Computed values

Compound & Symmetry & Case & Method & Remark & E_vac − E_CBM [eV] \\
\hline
AgIn2SbTe2(100) surface & Cmc2_1, #36 & 13.7-Å-thick slab & r²SCAN+D4 & - & 4.00 \\
Cs2CaF4(001) surface & I4/mmm, #139 & 7.4-Å-thick slab & HSEsol & - & 0.52 \\
CsRbBr2F2(100) surface & I4mm, #107 & 8.3-Å-thick slab & DFT-r2SCAN & - & 2.96 \\
SiTe & Cmc2_1, #36 & nanosheet, number of layers: 3 & SCAN+rVV10 & - & 3.94 \\
ordered Li3As0.5Sb0.5(11-20) surface & P-6m2, #187 & 11.2-Å-thick slab & DFT-HSE06 & - & 3.18 \\
MgCd2S3 & - & (10-10)-oriented film, film thickness ~10 Å, {211}-oriented with respect to the parent cubic axes, Zn in place of the outermost Cd & DFT (LDA) & - & 5.04 \\
Cs2NbSeCl5(100) surface & I4mm, #107 & 3.6-Å-thick slab & DFT (LDA) & - & 4.46 \\
IrNiO4 & - & (001)-oriented film, ≈10-Å-thick layer with the outermost O substituted by N, indices in the ordered crystal's lattice basis & DFT-HSE06 & doubtful & 5.79 \\